HSE06 predicts that Au<sub>2</sub>In<sub>2</sub>Mo<sub>9</sub>Se<sub>11</sub> (#15) has a cell volume per atom of 21.6 Å³/atom.

r²SCAN gives Sc4TaN5 (I4/m) a ρ<sub>calc</sub> of 6.48 g/cm³, an E<sub>compound</sub> − E<sub>competing</sub> phases of 25 meV/atom, an energy of cohesion of 6.83 eV per atom and a Fermi-level density of states of 0.21 per eV per atom.

r²SCAN gives GaS<sub>8</sub>V<sub>4</sub> (#216) a formation energy per atom of -1.14 eV per atom.

r²SCAN gives SSeSi (#33) a formation energy per atom of -0.59 eV per atom.